CaGe$_{2}$Zn$_{2}$ (No. 139) by LDA => mean density of states in a window of roughly ±0.2 eV centred on E$_{F}$ 0.338 states/eV per atom
LaAl$_{2}$Ge$_{2}$ (No. 164) by rev-vdW-DF2 => mean density of states in a window of roughly ±0.2 eV centred on E$_{F}$ 0.360 states/eV per atom
V$_{4}$Au (No. 87) by r²SCAN => mean density of states in a window of roughly ±0.2 eV centred on E$_{F}$ 1.017 states/eV per atom
Pt$_{3}$Cu (No. 123) by rev-vdW-DF2 => mean density of states in a window of roughly ±0.2 eV centred on E$_{F}$ 1.421 states/eV per atom, average electron speed at the Fermi level 3.325 10⁵ m/s
HfZrMoRh (No. 99) by r2SCAN+SOC => mean density of states in a window of roughly ±0.2 eV centred on E$_{F}$ 0.774 states/eV per atom
TiAgAl$_{5}$ (No. 123) by BLYP => mean density of states in a window of roughly ±0.2 eV centred on E$_{F}$ 0.406 states/eV per atom
TaNi2 (Cmmm), on the lattice of TaRh2 by HSE06 => mean density of states in a window of roughly ±0.2 eV centred on E$_{F}$ 0.811 states/eV per atom
Ti$_{2}$BC (No. 38) by rVV10 => mean density of states in a window of roughly ±0.2 eV centred on E$_{F}$ 0.385 states/eV per atom, average electron speed at the Fermi level 4.102 10⁵ m/s